Computed values

3C-SiC crystal (F-43m) with 1.5×10²¹ thallium atoms per cubic centimeter incorporated on 3.12% of its carbon sites, periodic dopants in charge state q = 0, undoped lattice parameters from r2SCAN, w/o SOC | DFT (r2SCAN) (remark: not checked against measurements) | theoretical mean energy of the second-lowest minority-spin impurity band in the gap (above the valence band edge) 1.94 eV | theoretical bottom of the second-lowest minority-spin impurity band in the gap (above the valence band edge) 1.84 eV | theoretical top of the second-lowest minority-spin impurity band in the gap (above the valence band edge) 2.22 eV | filling of the second-lowest minority-spin impurity band in the gap 63 % | share on Tl of the second-lowest minority-spin impurity band in the gap 30 % | share on Tl's neighbors of the second-lowest minority-spin impurity band in the gap 25 %
bulk AlN (P63mc) in which carbon occupies 2.78% of the aluminum positions (impurity density 1.3×10²¹ cm⁻³), periodic neutral doping, host r2SCAN lattice, single mirror plane at the site, without spin-orbit coupling | LAK on r²SCAN geometries (remark: not checked against measurements) | theoretical mean energy of the second-lowest minority-spin impurity band in the gap (above the valence band edge) 5.16 eV | theoretical bottom of the second-lowest minority-spin impurity band in the gap (above the valence band edge) 5.01 eV | theoretical top of the second-lowest minority-spin impurity band in the gap (above the valence band edge) 5.23 eV | filling of the second-lowest minority-spin impurity band in the gap 0.0 % | share on C of the second-lowest minority-spin impurity band in the gap 47 % | share on C's neighbors of the second-lowest minority-spin impurity band in the gap 11 %
3C-SiC crystal (F-43m) with 1.5×10²¹ beryllium atoms per cubic centimeter incorporated on 3.12% of its carbon sites, periodically repeated neutral impurity with -42m point symmetry, at the pure host's r2SCAN lattice constants, SOC not included | DFT (r2SCAN) (remark: not checked against measurements; another form is close in energy, and other methods may prefer it; the valence band edge is ill-defined) | theoretical mean energy of the second-lowest minority-spin impurity band in the gap (above the valence band edge) 1.55 eV | theoretical bottom of the second-lowest minority-spin impurity band in the gap (above the valence band edge) 1.25 eV | theoretical top of the second-lowest minority-spin impurity band in the gap (above the valence band edge) 1.81 eV | filling of the second-lowest minority-spin impurity band in the gap 0.0 % | share on Be of the second-lowest minority-spin impurity band in the gap 25 % | share on Be's neighbors of the second-lowest minority-spin impurity band in the gap 33 %
4H-SiC (P63mc) with O on 1.56% of the Si sites (7.6×10²⁰ cm⁻³), periodic array of neutral dopants, site beside 4 C (hexagonal), at the undoped r2SCAN lattice, site symmetry m, no spin-orbit coupling | HSE06 on r²SCAN geometries (remark: not checked against measurements; another form is close in energy, and other methods may prefer it) | theoretical mean energy of the second-lowest minority-spin impurity band in the gap (above the valence band edge) 3.01 eV | theoretical bottom of the second-lowest minority-spin impurity band in the gap (above the valence band edge) 2.90 eV | theoretical top of the second-lowest minority-spin impurity band in the gap (above the valence band edge) 3.19 eV | filling of the second-lowest minority-spin impurity band in the gap 0.0 % | share on O of the second-lowest minority-spin impurity band in the gap 9 % | share on O's neighbors of the second-lowest minority-spin impurity band in the gap 49 %
zinc-doped 4H-SiC (P6_3mc) containing 1.3×10²¹ cm⁻³ of substitutional Zn_Si (2.78% of that sublattice), ordered neutral h-site dopants, 4 C neighbors, undoped-host lattice (r2SCAN), site sym. 3m, w/o SOC | HSE06 on r²SCAN geometries (remark: not checked against measurements; another form is close in energy, and other methods may prefer it; the valence band edge is ill-defined) | theoretical mean energy of the second-lowest minority-spin impurity band in the gap (above the valence band edge) 0.87 eV | theoretical bottom of the second-lowest minority-spin impurity band in the gap (above the valence band edge) 0.62 eV | theoretical top of the second-lowest minority-spin impurity band in the gap (above the valence band edge) 1.14 eV | filling of the second-lowest minority-spin impurity band in the gap 1 % | share on Zn of the second-lowest minority-spin impurity band in the gap 17 % | share on Zn's neighbors of the second-lowest minority-spin impurity band in the gap 42 %